At the GGA-PBEsol level, the (110) face of tetragonal platinum (Pt) (I4/mmm) (7.1 Å slab) shows a surface energy of 1.79 J/m2. In experiments on Pt (Fm-3m), the mean surface energy is 2.28 J/m² (polycrystal). At the TM level, CoRu3Ni2Ga6 (I4mm) (remark: doubtful: it includes the strain energy of another functional's geometry) shows a formation energy of -0.43 eV/atom. At the GGA-PBEsol level, tetragonal SnNbTa (I4mm) shows a bulk modulus of 172 GPa. At the r2SCAN+SOC level, CuIn2 (I41/acd) shows a density of states within about 0.4 eV of the Fermi level of 0.283 states/eV per atom. At the HSE06 hybrid DFT level, a neutral vacant Sn site (Va$_\text{Sn}$) (site 7 of 7) in trigonal Sn$_7$Ge$_6$Si$_3$ (P3m1) (48-atom supercell) shows a density of states within about 0.4 eV of the Fermi level of 0.136 states/eV per atom. According to GGA-PBEsol, cubic PtRhScMg (F$\bar{4}$3m) (remark: doubtful) has a density of states within about 0.4 eV of the Fermi level of 0.391 states/eV per atom. At the WC level, a (001)-oriented slab of La$_5$Mg$_6$Sr (~8 Å thick ({110} of the parent cubic lattice), outermost La replaced by Lu) shows a work function of 3.45 eV. At the r2SCAN+D3(BJ) level, a N atom occupying an O lattice site (4-fold site) in BaCaRu₂O₈ (P-1) (1 out of 24) shows a theoretical widest gap near the Fermi level of 0.637 eV and a theoretical gap between filled and empty levels of 0.637 eV. According to vdW-DF3-opt2, the (11$\bar{2}$0) face of rhombohedral calcium metagermanate (CaGeO$_3$) (R$\bar{3}$) (10.3 Å slab) (remark: doubtful: it includes the strain energy of another functional's geometry) has a surface energy of 0.92 J/m2. At the OFR2 level, trigonal GaZnAg (P3m1) shows a density of states within about 0.2 eV of the Fermi level of 0.315 states/eV per atom and a mean Fermi velocity of 10.20 10⁵ m/s. At the DFT-LDA level, tetragonal NiCoScGe$_2$(100) (I$\bar{4}$m2) (7.6 Å slab) shows a work function of 4.14 eV. At the HISS level, the (001) face of orthorhombic disilver sulfide (Ag$_2$S) (P2$_1$2$_1$2$_1$) (10.6 Å slab) shows an electron affinity of 5.15 eV. In experiments on Ag2S (P21/c), the electron affinity is 3.66 eV. According to r2SCAN meta-GGA, a sheet of SrHI has an electron affinity of 2.32 eV. At the GGA-PBEsol level, Al substituting for Ge in MgLa2GeO6 (R-3) (1 in 4) shows a net spin moment of the cell of 0.936 μB and a largest spin moment on one atom of 0.054 μB. According to GGA-PBEsol, Ru3Pt2Ni (Cm) (remark: without LO-TO splitting) has a highest zone-center phonon of 259 cm-1. At the r2SCAN meta-GGA level, La2YIrO7 (Ama2) shows a magnetic moment of 0.18 μB/atom.